DFT results

Lu2NBi (P4/nmm), under 8 GPa | HISS | atomic volume: 20 Å³ per atom
MgHg2ZnTe4 (I-4) | vdW-DF-C09 | atomic volume: 32 Å³ per atom